Crystal & Symmetry & Functional & Result \\
\hline
ZnAl$_2$Cl$_8$ (zinc aluminum chloride) & C2/m & r2SCAN+rVV10 shifted to the HSE06 gap & b-axis refractive index at 589 nm 1.70; refractive index at 589 nm for light polarized at 40° to a 1.73; n(589 nm) at 38° from c 1.74 \\
Ag$_2$NbV$_2$S$_6$ (silver niobium vanadium sulfide) & P$\bar{1}$ & r2SCAN shifted to the HSE06 gap & refractive index at 589 nm for light polarized at 49° to a 1.54; n(589 nm) at 20° from the b axis 2.34; n(589 nm) at 5° from c 2.79 \\
Ba$_2$ScInS$_5$ (barium scandium indium sulfide) & Cmc2$_1$ & r2SCAN+rVV10 shifted to the HSE06 gap & index of refraction for a-polarized light (589 nm) 2.52; b-axis refractive index at 589 nm 2.47; index of refraction for c-polarized light (589 nm) 2.48 \\
PbCrF$_5$ (lead chromium fluoride) & C2/c & r2SCAN+U shifted to the HSE06 gap & n(589 nm) at 18° from c 1.63; b-axis refractive index at 589 nm 1.65; refractive index at 589 nm for light polarized at 36° to a 1.68 \\
Ba$_4$RhSbO$_8$ & Cmmm & r2SCAN shifted to the HSE06 gap & index of refraction for a-polarized light (589 nm) 2.08; b-axis refractive index at 589 nm 2.17; index of refraction for c-polarized light (589 nm) 2.09 \\
Cs$_3$W$_2$NCl$_{10}$ & I4/mmm & r2SCAN+U+rVV10 shifted to the HSE06 gap & refractive index for 589 nm light polarised normal to the c axis 2.04; index of refraction for c-polarized light (589 nm) 2.32 \\
Bi$_3$O$_4$Cl & P4/mmm & r2SCAN shifted to the HSE06 gap & refractive index for 589 nm light polarised normal to the c axis 2.48; index of refraction for c-polarized light (589 nm) 2.36 \\
CaAsO3 & P1 & r2SCAN shifted to the HSE06 gap & n(589 nm) at 41° from c 1.80; refractive index at 589 nm for light polarized at 53° to a 1.88; n(589 nm) at 44° from the b axis 1.95 \\
LiSb2F7 & Pnma & r2SCAN+rVV10 shifted to the HSE06 gap & index of refraction for a-polarized light (589 nm) 1.69; b-axis refractive index at 589 nm 1.73; index of refraction for c-polarized light (589 nm) 1.63 \\
TlBr3 & C2/m & r2SCAN+rVV10 shifted to the HSE06 gap & refractive index (589 nm, nearly ⊥ bc plane) 2.40; b-axis refractive index at 589 nm 2.42; n(589 nm) at 7° from c 2.44 \\
Ni$_4$AmO$_8$ (nickel americium oxide) & C2/m & r2SCAN+U shifted to the HSE06 gap & n(589 nm) at 57° from c 2.65; refractive index at 589 nm for light polarized at 26° to a 3.30; b-axis refractive index at 589 nm 3.28 \\
Cs$_4$AuHF$_2$ & P2/m & r2SCAN+rVV10 shifted to the HSE06 gap & n(589 nm) at 28° from c 1.84; refractive index at 589 nm for light polarized at 46° to a 1.84; b-axis refractive index at 589 nm 1.85 \\
Na$_2$UPu$_2$Se$_6$ (sodium uranium plutonium selenide) & C2/m & r2SCAN+rVV10 shifted to the HSE06 gap & refractive index at 589 nm approximately along c* 2.34; refractive index at 589 nm for light polarized at 4° to a 3.40; b-axis refractive index at 589 nm 3.86 \\
Tl2HgNpBr6 & R3 & r2SCAN+rVV10 shifted to the HSE06 gap & refractive index for 589 nm light polarised normal to the c axis 2.07; index of refraction for c-polarized light (589 nm) 2.18 \\
Cu$_3$Co$_9$O$_{16}$ (copper cobalt oxide) & C222 & r2SCAN+U shifted to the HSE06 gap & index of refraction for a-polarized light (589 nm) 2.65; b-axis refractive index at 589 nm 2.68; index of refraction for c-polarized light (589 nm) 2.68 \\
intermetallic Cs$_3$Ga$_4$Al$_5$ & I$\bar{4}$m2 & r2SCAN shifted to the HSE06 gap & refractive index for 589 nm light polarised normal to the c axis 4.45; index of refraction for c-polarized light (589 nm) 6.37 \\
Rb2RaCd2O4 & C2/m & r2SCAN shifted to the HSE06 gap & refractive index at 589 nm for light polarized at 17° to a 1.88; b-axis refractive index at 589 nm 1.91; n(589 nm) at 56° from c 2.07 \\
Rb3Sr2PaSe6 & C2/m & r2SCAN+rVV10 shifted to the HSE06 gap & refractive index n for 589 nm light polarised normal to (001) 2.20; b-axis refractive index at 589 nm 2.27; index of refraction for a-polarized light (589 nm) 2.28 \\
Sr$_2$Bi$_4$Ti$_5$O$_{18}$ (strontium bismuth titanium oxide) & P1 & r2SCAN shifted to the HSE06 gap + SOC & n(589 nm) at 25° from c 2.36; n(589 nm) at 15° from the b axis 2.38; refractive index at 589 nm for light polarized at 13° to a 2.43 \\
Li5NbO5 & C2/m & r2SCAN shifted to the HSE06 gap & b-axis refractive index at 589 nm 1.91; refractive index at 589 nm for light polarized at 22° to a 1.93; n(589 nm) at 41° from c 1.96 \\
CuInO(PO$_4$) & Pnma & r2SCAN shifted to the HSE06 gap & index of refraction for a-polarized light (589 nm) 1.75; b-axis refractive index at 589 nm 1.85; index of refraction for c-polarized light (589 nm) 1.81 \\
C$_{14}$H$_{10}$ClNO$_2$ & Cc & r2SCAN+rVV10 shifted to the HSE06 gap & refractive index at 589 nm approximately along c* 1.66; b-axis refractive index at 589 nm 1.86; refractive index at 589 nm for light polarized at 5° to a 1.94 \\
NaNpSe$_2$ (sodium neptunium selenide) & R$\bar{3}$m & r2SCAN+rVV10 shifted to the HSE06 gap & refractive index for 589 nm light polarised normal to the c axis 3.11; index of refraction for c-polarized light (589 nm) 2.42 \\
Ca$_4$MgSi$_2$N$_6$ & Fddd & r2SCAN shifted to the HSE06 gap & index of refraction for a-polarized light (589 nm) 2.18; b-axis refractive index at 589 nm 2.20; index of refraction for c-polarized light (589 nm) 2.21 \\